DFT results

PBEsol+DMFT run on CoAu5Sn2 in Pm, no. 6 finished: max. long-lived d moment (PM state) = 0.554 μ_B, maximum equal-time d-shell moment = 1.468 μ_B, quasi-particle mass in units of the bare band mass = 1.537
Stillinger-Weber (force field) run on Cd2Hg3Se2TeS2 in Pm, no. 6 finished: Voigt–Reuss–Hill shear modulus = 23.06 GPa, Hill-averaged Young's modulus = 60.61 GPa, highest Γ-point phonon frequency of the simulation cell = 360.1 cm^-1, enthalpy of mixing ΔH_mix from the R3m end members Cd2Hg3Se2Te3 and Cd2Hg3Se2S3 = 14.08 meV atom⁻¹, ν_H = 0.314, longitudinal sound speed in the polycrystalline material = 3.479 km/s
r2SCAN+D3(BJ) run on MgZnO2 in P63mc, neutral O vacancy (next to 1 Mg and 3 Zn), 32-atom cell finished: calculated widest band gap in the vicinity of the Fermi level = 1.918 eV, calculated highest occupied to lowest unoccupied eigenvalue gap = 1.918 eV [measured: Mg0.5Zn0.5O (alloy): band gap = 4.5 eV (film)]
MS2 run on Mg6ZnInGa in P-62c, no. 190 (remark: doubtful: it includes the strain energy of another functional's geometry) finished: enthalpy of formation = -0.1 eV atom⁻¹
WC run on Tl2PtCl4Br2 in I4/mmm, no. 139, Sb_Pt defect, 1 out of 4 (remark: doubtful: the moment doesn't fit the electron count, so bands are partly filled on this k-mesh) finished: net spin magnetic moment per cell = 0.889 μ_B, largest atomic spin magnetic moment = 0.159 μ_B
HSE06 hybrid DFT run on Fr2AgAuCl6(1 0 0) surface in I4/mmm, no. 139, d_slab = 14.5 Å finished: calculated minimum direct energy gap = 2.210 eV
MS-PBEl run on In7P3As4 in R3m, no. 160, v_In^0 defect (site 4 of 7), 42-atom supercell (remark: doubtful) finished: net spin magnetic moment per cell = 0.969 μ_B
GGA-PBEsol run on Hf2AgCu in P4mm, no. 99, v_Hf^0 defect (next to 4 Ag, 2 Cu and 8 Hf), 32-atom supercell finished: electronic density of states near the Fermi level (within about 0.4 eV) = 0.593 states/eV per atom